Computed values

Task: estimate the r2SCAN result for lithium dysprosium tetraphosphate (LiDyP4O12) in C2/c, No. 15.
Answer: vibrational free energy (50 K) 98 meV/atom, vibrational free energy (100 K) 97 meV/atom, vibrational free energy (200 K) 90 meV/atom, vibrational free energy (298 K) 77 meV/atom, vibrational free energy (600 K) 8 meV/atom and vibrational free energy (1000 K) -135 meV/atom

Task: estimate the r2SCAN result for brannerite-type MgV2O6 in C2/m (at 600 K).
Answer: lattice thermal conductivity 3.2 W/(m K), isotopically pure lattice thermal conductivity 3.2 W/(m K), lattice thermal conductivity in 100 nm grains 3.0 W/(m K), lattice thermal diffusivity 0.95 mm²/s, isochoric heat capacity 3.32 MJ/(m³ K) and heat capacity weighted anharmonic linewidth percent of frequency 7.2